| formula | symmetry | system | method | avg. NN distance rNN [Å] | height difference between the highest and lowest nuclei in the film [Å] | minimum distance between any two atoms [Å] |
|---|---|---|---|---|---|---|
| orthorhombic silicon dioxide (100) surface | #33 | 12.7 Å film | PBEsol | 1.588 | 11.61 | 1.527 |
| tetragonal hafnium dioxide (100) surface | - | 5.4 Å film | PBE | 2.062 | 3.874 | 2.041 |